Computed values

interstitial O near the interface of amorphous HfO2 on amorphous SiO2, 4.0 Å into the amorphous SiO2 from interface 1, bonded to 2 O at charge +2, bonded to 3 Hf at charge -2 by hybrid DFT (HSE06) (remark: one site in one model; a metastable level; the defect moves or rebonds away from this site; not converged with the cell's size; its depth differs with its charge; this method missed its lab check; includes rebonding) → E − EV of amorphous HfO₂ for the vertical -1 → -2 transition 3.41 eV, structural relaxation energy after vertical charging, q = -1 to q = -2 2.26 eV, ΔQ (-1/-2) 9.3 amu^½ Å
reaction Ta(HN(CH3)2)(N(CH3)2)2(NH)* → Ta(N(CH3)2)2(NH)* + HN(CH3)2* on N-terminated ε-TaN(10-11) by RPBE//rev-vdW-DF2 (remark: the top lies below the separated reactants or products) → reaction barrier measured from the adsorbed reactant -0.16 eV
amorphous In-Ga oxide (In:Ga = 1:5), O atom (of those within 4 Å) whose 1s level changes most at an O vacancy (charge +2) by HSE06 on r²SCAN geometries (remark: such values missed their lab check; a learned potential made the glass; some sites aren't minima in HSE06; most sites include a lasting rearrangement of the glass) → average magnitude of C_Q = e²qQ/h for ¹⁷O over the 4 sites with a bonding environment of 2 In and 2 Ga 3.92 MHz, average magnitude of C_Q = e²qQ/h for ¹⁷O over the 6 sites with a bonding environment of 1 In and 2 Ga 6.17 MHz
amorphous Ti36Al54O10, melt-quenched by r²SCAN on PBEsol geometries (remark: a learned potential made the glass) → DOS(EF) 0.56 states/(eV atom)